{"compound": "rutile TiO2 with 1 Mg for Ti and 1 interstitial Mg in 16 formula units", "system": "lowest arrangement found, stress-free, space group Cm, the ideal rutile cell's axes a ≤ b", "method": "PBEsol", "remark": "not checked against measurements; the rutile cell can't hold a distortion that may lower it; undoped rutile TiO2 comes out much too soft; includes local shifts around the defects", "mean polar displacement of Ti along a [Å]": 0.005, "mean polar displacement of Ti along b [Å]": 0.020, "mean polar displacement of Ti along c [Å]": 0.000, "ionic polarization from formal charges [μC/cm²]": 3.3}
{"compound": "Si-substituted anatase TiO2 (3 Si on Ti sites per 8 formula units)", "system": "space group P2, single quasi-random configuration, relaxed stress-free cell, referred to ideal anatase axes with a ≤ b", "method": "PBEsol", "remark": "not checked against measurements; includes local shifts around the defects", "mean polar displacement of Ti along a [Å]": 0.000, "mean polar displacement of Ti along b [Å]": 0.000, "mean polar displacement of Ti along c [Å]": 0.000, "ionic polarization from formal charges [μC/cm²]": 0.1}
{"compound": "rutile TiO2 with 1 Ti replaced by Y and 1 by V in a supercell of 8 formula units", "system": "most stable configuration found, cell and ions fully relaxed, Cm symmetry, ideal rutile axes (a ≤ b)", "method": "PBEsol", "remark": "not checked against measurements; functionals give different forms of the rutile cell; undoped rutile TiO2 comes out much too soft; includes local shifts around the defects", "mean polar displacement of Ti along a [Å]": 0.003, "mean polar displacement of Ti along b [Å]": 0.003, "mean polar displacement of Ti along c [Å]": 0.001}
{"compound": "Ruddlesden-Popper Sr3Ti2O7", "system": "(001) film clamped to the lattice of SrMoO3, space group Fmm2, the ideal Ruddlesden-Popper cell's axes a ≤ b", "method": "r2SCAN+rVV10", "remark": "not checked against measurements; functionals give different space groups", "mean polar displacement of Ti along a [Å]": 0.063, "mean polar displacement of Ti along b [Å]": 0.063, "mean polar displacement of Ti along c [Å]": 0.000}